First-principles data

r2SCAN+rVV10//rev-vdW-DF2 gives the reaction Sc(Me-amd)3(g) + 3 Al(CH3CH(CH2)CH3)3(g) → Al3Sc(s) + 9/2 CH3CH(CH3)CH3(g) + 9/2 CH3C(CH2)CH3(g) + 3 CH3CHNCH3(g) + 3 HCN(g) + 3/2 H2(g) (Me-amd: N,N'-dimethylacetamidinate) (remark: this method missed its lab check, putting depositions too far uphill) an electronic contribution to the reaction energy of 8.94 eV, a Gibbs free energy of reaction at 200 °C and 1 bar partial pressure of each gas of -0.85 eV, a Gibbs free energy of reaction at 300 °C and 1 bar partial pressure of each gas of -2.68 eV and a Gibbs free energy of reaction at 400 °C and 1 bar partial pressure of each gas of -4.50 eV.

optB88-vdW//rev-vdW-DF2 gives the reaction Co(CH2CHCH2)(CO)3(g) + 6 SiH2Cl2(g) → CoSi2(s) + 4 SiHCl3(g) + CH3CHCH2(g) + 3 CO(g) + 7/2 H2(g) (remark: this method missed its lab check, putting depositions too far uphill) an electronic contribution to the reaction energy of 0.38 eV, a Gibbs free energy of reaction at 200 °C and 1 bar partial pressure of each gas of -2.33 eV, a Gibbs free energy of reaction at 300 °C and 1 bar partial pressure of each gas of -2.84 eV and a Gibbs free energy of reaction at 400 °C and 1 bar partial pressure of each gas of -3.36 eV.

optB88-vdW//rev-vdW-DF2 predicts that the reaction 2 MoOCl4(g) + 7/4 Si2H6(g) → MoSi2(s) + MoO2Cl2(g) + 3/2 SiCl4(g) + 21/4 H2(g) (remark: this method missed its lab check, putting depositions too far uphill) has an electronic contribution to the reaction energy of -5.02 eV, a Gibbs free energy of reaction at 200 °C and 1 bar partial pressure of each gas of -7.04 eV, a Gibbs free energy of reaction at 300 °C and 1 bar partial pressure of each gas of -7.41 eV and a Gibbs free energy of reaction at 400 °C and 1 bar partial pressure of each gas of -7.79 eV.

rev-vdW-DF2 gives the reaction Pt(CH3)2(cod)(g) + SiH3CH3(g) → PtSi(s) + 11/2 C2H2(g) + 13/2 H2(g) (cod: 1,5-cyclooctadiene) (remark: this method missed its lab check, putting depositions too far uphill) an electronic contribution to the reaction energy of 13.11 eV, a Gibbs free energy of reaction at 200 °C and 1 bar partial pressure of each gas of 4.76 eV, a Gibbs free energy of reaction at 300 °C and 1 bar partial pressure of each gas of 3.33 eV and a Gibbs free energy of reaction at 400 °C and 1 bar partial pressure of each gas of 1.89 eV.

optB88-vdW//rev-vdW-DF2 gives the reaction Ni(dmap)2(g) + 2 SiH2I2(g) → NiSi2(s) + 2 CH3N(CH3)CH2C(CH3)O(g) + H2(g) + 4 HI(g) (dmap: 1-dimethylamino-2-propoxide) (remark: this method missed its lab check, putting depositions too far uphill) an electronic contribution to the reaction energy of 2.74 eV, a Gibbs free energy of reaction at 200 °C and 1 bar partial pressure of each gas of -0.73 eV, a Gibbs free energy of reaction at 300 °C and 1 bar partial pressure of each gas of -1.35 eV and a Gibbs free energy of reaction at 400 °C and 1 bar partial pressure of each gas of -1.97 eV.

RPBE//rev-vdW-DF2 gives Mo(PF3)6(g) + 18 HCOOH(g) → Mo(s) + 18 CO2(g) + 6 PH3(g) + 18 HF(g) (remark: this method missed its lab check, putting depositions too far uphill) an electronic contribution to the reaction energy of 5.83 eV, a Gibbs free energy of reaction at 200 °C and 1 bar partial pressure of each gas of -11.39 eV, a Gibbs free energy of reaction at 300 °C and 1 bar partial pressure of each gas of -14.49 eV and a Gibbs free energy of reaction at 400 °C and 1 bar partial pressure of each gas of -17.61 eV.

optB88-vdW//rev-vdW-DF2 predicts that the reaction 3 Ir(CH2CHCH2)(CO)3(g) + 5 SiH3N(CH3)2(g) → Ir3Si5(s) + 3 CH3CHCH2(g) + 5 CH3NCH2(g) + 9 CO(g) + 17/2 H2(g) (remark: this method missed its lab check, putting depositions too far uphill) has an electronic contribution to the reaction energy of 6.12 eV, a Gibbs free energy of reaction at 200 °C and 1 bar partial pressure of each gas of -6.18 eV, a Gibbs free energy of reaction at 300 °C and 1 bar partial pressure of each gas of -8.44 eV and a Gibbs free energy of reaction at 400 °C and 1 bar partial pressure of each gas of -10.70 eV.

optB88-vdW//rev-vdW-DF2 predicts that the reaction 2 NiAl(s) + Al(CH3CH(CH2)CH3)3(g) → Ni2Al3(s) + 21/4 C(s) + 27/4 CH4(g) (remark: this method missed its lab check, putting depositions too far uphill) has an electronic contribution to the reaction energy of -3.13 eV, a Gibbs free energy of reaction at 200 °C and 1 bar partial pressure of each gas of -6.94 eV, a Gibbs free energy of reaction at 300 °C and 1 bar partial pressure of each gas of -7.64 eV and a Gibbs free energy of reaction at 400 °C and 1 bar partial pressure of each gas of -8.32 eV.